compound; symmetry; observed; theory; bulk modulus [GPa]
rhombohedral SrCu2Ga; R-3m; -; PBEsol; 60
orthorhombic Sc5Si2S3; Pmmn; -; r2SCAN; 105
cubic LiScAl2; Fm-3m; -; r2SCAN+rVV10; 61
orthorhombic CrPd; Cmcm; -; r2SCAN; 138
triclinic ordered LiIn0.125Ga0.875Te2; P1; -; r2SCAN+rVV10; 30
orthorhombic ordered Mg0.5Zn0.5Sb; Pca21; -; r2SCAN; 44
YAgO2; R-3m; -; r2SCAN; 116
orthorhombic PdMoO4; Cmmm; -; r2SCAN+U; 219
tetragonal Li3Mn3Ge2; P-4m2; -; r2SCAN; 63
InGa10N11; Imm2; -; r2SCAN; 190
tetragonal ordered Mg0.5Zn0.5S; P-4m2; -; r2SCAN+rVV10; 70
cubic ordered BaHf0.5Zr0.5O3; Fm-3m; -; PBEsol; 166
tetragonal KLaNi4P4; P4/nmm; -; r2SCAN; 64
cubic PdBi2; Fm-3m; -; r2SCAN+rVV10; 87
Pd3H2; R-3c; -; r2SCAN; 134
orthorhombic molybdenum dichloride dioxide; Cmc21; -; r2SCAN; 10
monoclinic GeW2O6; P21/c; -; r2SCAN+U; 247
GaAl3As4; P3m1; -; r2SCAN; 75
2H-tungsten diselenide; -; bulk modulus 72 GPa; r2SCAN+rVV10; 49
orthorhombic Ta9As; Cmcm; -; r2SCAN+rVV10; 208
PtTe2; R-3m; -; r2SCAN+rVV10; 40
cubic SiC3; F-43m; -; r2SCAN; 145
MgNb6O16; Cm; -; PBEsol; 179
PaCoGe; P63mc; -; r2SCAN; 147